Simulation summary

Ta9Ba8O27 [No. 123] by DFT-r2SCAN -> compression modulus 199 GPa
MnCoSi2 [P21] by DFT-r2SCAN -> compression modulus 207 GPa
Zr2YBaO5N [No. 1] by DFT-r2SCAN -> compression modulus 153 GPa
Zr2Sc7S11 [No. 2] by r2SCAN+rVV10 -> compression modulus 89 GPa